According to AM05, Cu<sub>6</sub>GeO<sub>8</sub> in #225 (under an applied pressure of 6 GPa) has an electronic DOS in a window of about ±0.4 eV centered on the Fermi energy of 0.408 states/eV per atom. According to rVV10, CuFeBi in #129 has a bulk modulus K of 69 GPa. According to r2SCAN meta-GGA, MnPd<sub>2</sub>Co in #139 has a magnetic moment per atom of 1.67 μB per atom. At the SevenNet-0 (machine-learned potential) level, Mn<sub>4</sub>FeNi<sub>3</sub> in #47 (+2% strain along [010], no Poisson relaxation) shows a strain-induced change in total energy of 3.393 meV per atom and a uniaxial tensile stress (negative in compression) of 4.391 GPa. According to optB88-vdW, RbGeO in #139 (under an applied pressure of 3 GPa) has a theoretical VBM–CBM gap of 0.00 eV. According to DFT (PBEsol), Y<sub>4</sub>Pb<sub>3</sub>Si<sub>5</sub> in #5 has an electronic DOS in a window of about ±0.4 eV centered on the Fermi energy of 0.441 states/eV per atom. At the r2SCAN meta-GGA level, Bi<sub>3</sub>RuTi<sub>2</sub>O<sub>9</sub> in #164 shows a theoretical VBM–CBM gap of 0.00 eV. At the r2SCAN meta-GGA level, MgZn<sub>7</sub>O<sub>8</sub> in #156 shows a hole conductivity effective mass (directional harmonic mean) of 0.680 m₀. According to PET-OMat-S (machine-learned potential), TaRhPtZn in #119 has a Hill shear modulus of 77.24 GPa, a VRH Young's modulus of 207.0 GPa, an elastic stiffness coefficient c<sub>11</sub> of 260.2 GPa, an elastic stiffness coefficient c<sub>12</sub> of 197.8 GPa, an elastic stiffness coefficient c<sub>13</sub> of 169.1 GPa and an elastic stiffness coefficient c<sub>33</sub> of 355.4 GPa. At the HSE06 hybrid DFT level, Li<sub>2</sub>CrBr<sub>4</sub> in #12 shows a ΔH<sub>f</sub> of -1.50 eV per atom. According to SCAN, BeK2F4 in I-42m has a ΔH<sub>f</sub> of -3.21 eV per atom. At the PBEsol+DMFT level, RbCrVCl<sub>6</sub> in #163 shows a highest long-lived on-site d-electron moment in the paramagnetic (PM) phase of 3.002 μ_B and a largest instantaneous d-shell moment m<sub>inst</sub> of 3.125 μ_B. At the DFT (PBEsol) level, LuNiF<sub>5</sub> in #15 shows a largest on-site spin moment of 1.715 μ_B. At the PET-OMat-S (machine-learned potential) level, Mn<sub>3</sub>Se<sub>4</sub> in #227 shows a V/N of 22.2 Å3/atom. According to rMS-RPBEl, GeSiC3 in Imm2 (remark: doubtful: it includes the strain energy of another functional's geometry) has a ΔH<sub>f</sub> of 0.49 eV per atom. According to GW (G0W0 from HSE06), La<sub>2</sub>GeBr<sub>2</sub> in #164 has a theoretical VBM–CBM gap of 0.79 eV. According to r2SCAN+rVV10, Ag<sub>4</sub>SF<sub>2</sub> in #139 has a theoretical VBM–CBM gap of 1.21 eV. At the revPBE0 level, tetragonal Y2SiCrO8 in #82 (at p = 2 GPa) shows a theoretical lowest direct band-gap energy E<sub>dir</sub> of 2.857 eV and a median of the optical transition energies of 8.630 eV. According to r2SCAN+rVV10+SOC, C<sub>10</sub>H<sub>10</sub>F<sub>6</sub>BrN<sub>2</sub>P in #12 (remark: doubtful) has a hole conductivity effective mass (directional harmonic mean) of 2.396 m₀. At the PBEsol+SOC level, Fe<sub>2</sub>NiB<sub>3</sub> in #155 shows an electronic DOS in a window of about ±0.2 eV centered on the Fermi energy of 0.691 states/eV per atom. According to r2SCAN meta-GGA, Au<sub>4</sub>B in #166 ((0001) plane strained biaxially by -2.4%) has an electronic DOS in a window of about ±0.2 eV centered on the Fermi energy of 0.341 states/eV per atom, a strain-induced change in total energy of 7.060 meV per atom and an average in-plane normal stress (+ tensile, − compressive) of -2.994 GPa. According to AM05, YSiGe in P-6m2 (P-6m2 order with 100% unlike pairs) has an electronic DOS in a window of about ±0.4 eV centered on the Fermi energy of 0.538 states/eV per atom. According to optB88-vdW, CH<sub>4</sub>N<sub>2</sub>O in #113 (under an applied pressure of 3 GPa) has a hole conductivity effective mass (directional harmonic mean) of 4.455 m₀. According to DFT (PBEsol), Al<sub>5</sub>P<sub>2</sub>As<sub>2</sub>Sb in #5 has a polycrystalline longitudinal sound velocity of 6.082 km s⁻¹, a transverse sound velocity v<sub>t</sub> of the polycrystalline aggregate of 3.399 km s⁻¹ and a θ<sub>D</sub> from elastic constants of 396.2 K.